Calculated properties

crystal & system & theory & remark & shortest W-Al distance from the solute [Å] & shortest W-Sc distance from the solute [Å] & Bader charge of the W solute [e] & Hirshfeld magnetic moment of the W solute [μB] & Voronoi volume of the W solute [Å³] \\
\hline
Al-site W at the coincidence interface of Al3Sc(111) on O-terminated α-quartz SiO2(0001) & optimal segregation site, A = 0.87 nm² per solute, coincidence lattice of 3:4 surface meshes, azimuthal rotation 30°, SiO2 strained by 1.7% and 1.7% & r2SCAN & an idealized interface, with no sites tried inside the SiO2; the partner has distorted; a lower structure may exist & 2.59 & 2.78 & -2.24 & 0.00 & 16.4 \\